{"formula": "Ag8Ba3Zn3", "sg": "Immm", "xc": "DFT (r2SCAN)", "real dielectric function ε_1(633 nm)": -11, "imaginary part of the dielectric function at 633 nm": 15}
{"formula": "Ga3PtSc2", "sg": "P3m1", "xc": "DFT (r2SCAN)", "real dielectric function ε_1(633 nm)": 7.8, "imaginary part of the dielectric function at 633 nm": 24}
{"formula": "Al6PtY2", "sg": "P-3m1", "xc": "DFT (r2SCAN)", "real dielectric function ε_1(633 nm)": -1.5, "imaginary part of the dielectric function at 633 nm": 24}
{"formula": "LaCo2Ga2B", "sg": "P4/mmm", "xc": "DFT (r2SCAN)", "real dielectric function ε_1(633 nm)": 5.6, "imaginary part of the dielectric function at 633 nm": 17}
{"formula": "AgErGe", "sg": "P-62m", "xc": "DFT (r2SCAN)", "real dielectric function ε_1(633 nm)": 8.0, "imaginary part of the dielectric function at 633 nm": 19}
{"formula": "Au8In2Mg", "sg": "Immm", "xc": "DFT (r2SCAN)", "real dielectric function ε_1(633 nm)": -16, "imaginary part of the dielectric function at 633 nm": 9.7}
{"formula": "Au8Ta", "sg": "I4/mmm", "xc": "DFT (r2SCAN)", "real dielectric function ε_1(633 nm)": -10, "imaginary part of the dielectric function at 633 nm": 14}
{"formula": "Nb5Ta2Ti2", "sg": "P-1", "xc": "DFT (r2SCAN)", "real dielectric function ε_1(633 nm)": -5.2, "imaginary part of the dielectric function at 633 nm": 13}